Computed values

formula, symmetry, system, method, result
TlGaAs2, I-42d, -, r²SCAN+rVV10, heat of formation -0.17 eV atom⁻¹
CaPt3P2F2, C2/m, -, r²SCAN, mass per unit volume 9.43 g/cm^3; decomposition energy (negative if stable) 125 meV atom⁻¹; cohesion energy 5.27 eV atom⁻¹
Tl2Sb2TeSe2S, P-1, -, vdW-DF-cx, heat of formation -0.25 eV atom⁻¹
BaV2S5, Pmmn, "double counting: following, bands: r2scan, kelvin: 600", r²SCAN+DMFT at 600 K, proportion of states on the magnetic ions at that gap's poorer edge 0.00 %